{"formula": "SiO2 on Si(001)", "case": "Si dangling bond (backed by three Si, a centre of the Pb family) near the interface, 0.9 Å into the Si from interface 1, total charge 0, reaction: Si• + H2 → Si-H + H", "xc": "LC-ωPBE + transition-state theory with a kT/h prefactor", "remark": "one path at one site in one model; the released atom ends up bonded, not free; the products have a lower arrangement; the same calculation in HSE06 missed its lab check", "log10 kr (s⁻¹, ZPE-corrected, T = 125 °C)": 4.9, "log10 kr (s⁻¹, ZPE-corrected, T = 400 °C)": 8.4}
{"formula": "missing O atom near the interface of amorphous La2O3 with amorphous SiO2", "case": "1.2 Å into the amorphous SiO2 from interface 1, total charge 0, reaction: Si-Si + HF → Si-F + H-Si", "xc": "HSE06 + transition-state theory with a kT/h prefactor", "remark": "one path at one site in one model; may include a change elsewhere in the stack; the products have a lower arrangement; not checked against measurements", "log10 kr (s⁻¹, ZPE-corrected, T = 125 °C)": -20.8, "log10 kr (s⁻¹, ZPE-corrected, T = 400 °C)": -6.8}
{"formula": "Si3≡C• adatom over a second-layer C near the polar-face SiO2/4H-SiC interface", "case": "0.5 Å into the amorphous SiO2 from interface 1, the Si face, (0001), of 4H-SiC against SiO2, total charge 0, reaction: among the atoms of C• + H2O, a step that breaks Si-C and O-H and forms C-H", "xc": "HISS + transition-state theory with a kT/h prefactor", "remark": "one path at one site in one model; a more direct path may be much lower; not checked against measurements", "log10 kr (s⁻¹, ZPE-corrected, T = 125 °C)": -32.0, "log10 kr (s⁻¹, ZPE-corrected, T = 400 °C)": -13.4}
{"formula": "dangling bond of O3≡Si• type near the SiO2/Si0.75Ge0.25(110) interface (Si0.75Ge0.25 strained to Si)", "case": "4.3 Å into the amorphous SiO2 from interface 2, total charge 0, reaction: Si• + H2S → Si-SH + H", "xc": "r2SCAN + transition-state theory with a kT/h prefactor", "remark": "one path at one site in one model; the bonds that change differ from those named; an end point may not be fully relaxed; may include a change elsewhere in the stack; only one step of a longer route, starting from an intermediate; not checked against measurements", "log10 kr (s⁻¹, ZPE-corrected, T = 125 °C)": 7.7, "log10 kr (s⁻¹, ZPE-corrected, T = 400 °C)": 10.0}
{"formula": "near-interface O vacancy in a-SiO2/β-Ga2O3(-201)", "case": "5.1 Å into the amorphous SiO2 from interface 1, total charge 0, reaction: Si-Si + H2O → Si-OH + H-Si", "xc": "r2SCAN+rVV10 + transition-state theory with a kT/h prefactor", "remark": "one path at one site in one model; an end point may not be fully relaxed; the path dips below its end; not checked against measurements", "log10 kr (s⁻¹, ZPE-corrected, T = 125 °C)": -19.4, "log10 kr (s⁻¹, ZPE-corrected, T = 400 °C)": -6.0}
{"formula": "a Si dangling bond (backed by two Si and one O) near the interface of Al2O3 on Si(001)", "case": "0.6 Å into the Si from interface 1, the upper (001) face of Si against Al2O3, total charge 0, reaction: Si• + H2S → Si-SH + H", "xc": "HSE06 + transition-state theory with a kT/h prefactor", "remark": "one path at one site in one model; the bonds that change differ from those named; the released atom ends up bonded, not free; only one step of a longer route, starting from an intermediate; not checked against measurements", "log10 kr (s⁻¹, ZPE-corrected, T = 125 °C)": 10.8, "log10 kr (s⁻¹, ZPE-corrected, T = 400 °C)": 11.9}
{"formula": "Si DB with Si_2O backbonding near the HfO2/Si(001) interface", "case": "0.4 Å into the Si from interface 1, the upper (001) face of Si against HfO2, total charge 0, reaction: Si• + H2S → Si-SH + H", "xc": "r2SCAN + transition-state theory with a kT/h prefactor", "remark": "one path at one site in one model; the bonds that change differ from those named; the released atom ends up bonded, not free; not checked against measurements", "log10 kr (s⁻¹, ZPE-corrected, T = 125 °C)": 8.4, "log10 kr (s⁻¹, ZPE-corrected, T = 400 °C)": 10.5}
{"formula": "Si DB with Si_2O backbonding near the HfSiO4/Si(001) interface", "case": "0.6 Å into the Si from interface 2, the lower (001) face of Si against HfSiO4, total charge 0, reaction: Si• + H2S → Si-SH + H", "xc": "HSE06 + transition-state theory with a kT/h prefactor", "remark": "one path at one site in one model; the bonds that change differ from those named; the released atom ends up bonded, not free; not checked against measurements", "log10 kr (s⁻¹, ZPE-corrected, T = 125 °C)": 3.1, "log10 kr (s⁻¹, ZPE-corrected, T = 400 °C)": 7.3}